{"formula": "CsLi2I3 (cesium lithium iodide)", "sg": "P-4m2", "xc": "HSE06 hybrid DFT", "volume [Å³ per atom]": 38.3}
{"formula": "Mg4Co8Al3Si (magnesium cobalt aluminum silicide)", "sg": "Pm-3m", "xc": "HSE06 hybrid DFT", "remark": "doubtful", "density of states within about 0.4 eV of the Fermi level [states/eV per atom]": 0.222}
{"formula": "Rb2LiCrI6 (rubidium lithium chromium iodide)", "sg": "P-3m1", "case": "-2.25% biaxial strain in the (0001) plane, other dimensions held", "xc": "DFT (PBEsol)", "calculated band gap [eV]": 0.97}
{"formula": "Ti2SnSSe5", "sg": "P3m1", "xc": "r²SCAN+D3(BJ)", "energy of formation [eV per atom]": -1.03}
{"formula": "Ti4MnPd3 intermetallic", "sg": "P4/mmm", "xc": "DFT-LDA", "density of states within about 0.2 eV of the Fermi level [states/eV per atom]": 0.990}
{"formula": "Cs2ScAgH6 (cesium scandium silver hydride)", "sg": "Fm-3m", "xc": "r2SCAN meta-GGA", "remark": "doubtful", "hole mass (harmonic mean over directions) [m_e]": 1.124}
{"formula": "Zr2CoNi3Ge3", "sg": "Amm2", "case": "-1% biaxial strain in the (001) plane", "xc": "r²SCAN+SOC", "density of states within about 0.2 eV of the Fermi level [states/eV per atom]": 0.596, "energy relative to the unstrained cell [meV/atom]": 3.179, "mean in-plane stress, positive in tension [GPa]": -3.635}
{"formula": "TiO2 (titanium oxide)", "sg": "P42/mnm", "case": "on the lattice of SnO2", "xc": "HSEsol", "calculated band gap [eV]": 2.84, "experiment": "unstrained TiO2 (rutile, P42/mnm): band gap = 3.02 eV"}
{"formula": "Cs2GeClBr5", "sg": "I4mm", "xc": "CAM-B3LYP", "calculated band gap [eV]": 5.00}
{"formula": "MnTaSe3", "sg": "P21/m", "xc": "r²SCAN+rVV10", "remark": "doubtful: it relaxed to a cell whose proportions differ from the given one's by over 8%", "net moment [μB per atom]": 0.00}
{"formula": "Pr2O3 (praseodymium oxide)", "sg": "P-3m1", "case": "-3.6% biaxial strain in the (11-20) plane, other dimensions held", "xc": "DFT (PBEsol)", "net moment [μB per atom]": 0.80}
{"formula": "CoNi3 intermetallic", "sg": "P-6m2", "case": "+1.5% biaxial strain in the (0001) plane, other dimensions held", "xc": "DFT (PBEsol)", "remark": "doubtful: the average over energy may be far from the value at the Fermi level itself, and can even change the other way", "density of states within about 0.2 eV of the Fermi level [states/eV per atom]": 1.451}